DFT results

formula; space group; case; method; remark; result
the aqueous equilibrium [In(H2O)6]³⁺ + CH3S⁻ ⇌ [In(CH3S)(H2O)5]²⁺ + H2O; -; ligand, in any protonation state: methanethiolate; r2SCAN-D4/SMD//B3LYP-D4 with no outer waters; "the same calculation in ωB97M-V/SMD missed its lab check; the method's mean absolute error on like measurements is 8.8 log units"; log stability constant (log₁₀ K) at 25 °C 26.3
vapor-phase oxidative addition (OA) step IrCl3 + NH3 → IrH(NH2)Cl3; -; -; transition-state theory with Eckart tunneling on ωB97M-V//ωB97X-D3(BJ); "this method missed its lab check on rates; needs a change of spin, so may be far slower; may be far slower at low pressure; the pair may be trapped as a complex; strong spin-orbit coupling is left out"; "decadic logarithm of the limiting high-pressure reaction probability per collision for the S = 1 pathway at 100 °C -4.9; decadic logarithm of the limiting high-pressure reaction probability per collision for the S = 1 pathway at 200 °C -4.8; decadic logarithm of the limiting high-pressure reaction probability per collision for the S = 1 pathway at 300 °C -4.8; decadic logarithm of the limiting high-pressure reaction probability per collision for the S = 1 pathway at 400 °C -4.7"
S-substituted β-Ga2O3 (C2/m, S on O sites, S/(S+O) = 5.56 at.%, 3.2×10²¹ cm⁻³); -; periodic array of neutral dopants, site beside 3 Ga (1 of them tetrahedral), at the undoped r2SCAN lattice, no spin-orbit coupling; HSE06 on r2SCAN geometries; "not checked against measurements; the valence band edge is ill-defined"; "calculated mean energy of the S p level in the gap (above the valence band edge) 0.60 eV; calculated bottom of the S p level in the gap (above the valence band edge) 0.02 eV; calculated top of the S p level in the gap (above the valence band edge) 0.99 eV; S p gap-state occupancy 100 %; share on S of the S p level in the gap 37 %"
GaN, layered hexagonal, buckling suppressed by constraint, Sc dopant on 8.33% of cation sites; -; in-plane lattice fixed to that of wurtzite (0001) at 0% biaxial strain, one Ga44Sc4N48 special quasirandom structure; r2SCAN+rVV10; -; "mean Bader charge on Ga atoms 1.70 e; mean Bader charge on Sc atoms 1.89 e; mean Bader charge on N atoms -1.71 e"
α-Al2O3; -; Ir_Al, net magnetization 1 μB (q = +1), 0 μB (q = 0); HSE06 + one-dimensional multiphonon theory; such values missed their lab check badly, and real capture can be far faster; "direct non-radiative multiphonon capture cross-section for holes at 300 K, defect initially in charge state 0 3.2e-19 cm²; direct non-radiative multiphonon capture cross-section for holes at 150 K, defect initially in charge state 0 3.5e-19 cm²; direct non-radiative multiphonon capture cross-section for holes at 450 K, defect initially in charge state 0 4.7e-19 cm²; hole trapping coefficient at 300 K via direct multiphonon emission, trap charge state 0 prior to capture 2.6e-12 cm³/s; Ea of the hole-capture cross-section σp(T) around 300 K (initial charge state q = 0) 0.01 eV"
gallium dangling bond back-bonded to three nitrogen atoms near the interface of Al2O3 with the (0001) surface of Al0.25Ga0.75N; -; 0.9 Å into the Al0.25Ga0.75N from interface 1, the Ga face, (0001), of Al0.25Ga0.75N against Al2O3, total charge 0, reaction: Ga• + NH3 → Ga-NH2 + H; LC-ωPBE; "one path at one site in one model; the released atom ends up bonded, not free; not checked against measurements"; activation energy of the reverse reaction 0.44 eV
amorphous mixed oxide of indium, gallium and zinc in the atomic proportions 1:4:1; -; "Zn atom (neighbours O at 1.97, 2.00, 2.01 and 2.02 Å; nearest metal Zn at 3.04 Å), melt-quench model no. 2, without defects"; r2SCAN; "not checked against measurements; a learned potential made the glass"; initial-state Zn 1s core-level binding energy shift relative to the Zn average in the defect-free film 0.03 eV
β-Si3N4; P6_3/m; O_i, in the q = -2 charge state; HSE06; -; "O–Si distance to the 2 nearest Si neighbors 1.76 Å; spring constant along the O–Si axis for each of the 2 nearest Si atoms 8.7 eV/Å²; shortest O–N interatomic distance 2.26 Å; bond-stretching force constant k between O and its nearest N neighbor 11.6 eV/Å²; O–N distance to the 2nd nearest N atom 2.40 Å; k_stretch(O–N) for the 2nd closest N atom to O 7.4 eV/Å²"
bare Si(001)-2×1; -; band of the scissor of SiH2 bonded to C and Ge (one mode per cell) at the reacting site after the step SiH3CH3(g) → SiH2CH3* + H* (at neighbouring atoms of two dimers in one row (bare Si and bare Ge)), lateral cell size 2.4 nm²; PBEsol; the product may have lower forms; vibrational frequency in the harmonic approximation 887 cm⁻¹
reaction Cu(Me-amd)* → Cu* + Me-amd* on Cu(111); -; Me-amd: N,N'-dimethylacetamidinate; rev-vdW-DF2; this method puts whole depositions too far uphill; reaction energy at infinite separation of the adsorbed species 0.08 eV
bond scission of adsorbed Mo(CH2CHCH2)2 that gives Mo(CH2CHCH2)(CH2CHCH)* and H* on molybdenum (110); -; -; harmonic transition-state theory on r2SCAN+rVV10//rev-vdW-DF2; the same calculation in rev-vdW-DF2 missed its lab check on barriers; "log₁₀ of the forward rate constant kf (s⁻¹) at 200 °C 7.3; log₁₀ of the forward rate constant kf (s⁻¹) at 300 °C 8.4; log₁₀ of the forward rate constant kf (s⁻¹) at 400 °C 9.1; log₁₀(k_−1/s⁻¹), reverse step, per site with θ = 1 for each reacting adsorbate, T = 300 °C 7.2"
a Si dangling bond (backed by three C) near the interface of SiO2 on 4H-SiC(11-20); -; 0.8 Å into the 4H-SiC from interface 2, total charge 0, reaction: Si-H → H in one of that atom's back bonds; r2SCAN + harmonic transition-state theory; "one path at one site in one model; an end point may not be fully relaxed; only H's modes are counted; no tunnelling; the same calculation in HSE06 missed its lab check"; "ratio of forward rate constants for H and D, kf(H)/kf(D), at 125 °C 2.0; ratio of forward rate constants for H and D, kf(H)/kf(D), at 400 °C 1.7; ratio of reverse rate constants for H and D, kr(H)/kr(D), at 125 °C 2.5; ratio of reverse rate constants for H and D, kr(H)/kr(D), at 400 °C 1.9"